DFT results

formula & symmetry & case & functional & calculated E_g [eV] & observed \\
\hline
cubic LaSb & Pm3̄m, no. 221 & on the lattice of LaAs & HSE12s & 0.00 & unstrained LaSb (NaCl type, Fm-3m): band gap 0 eV (a metal, no gap) \\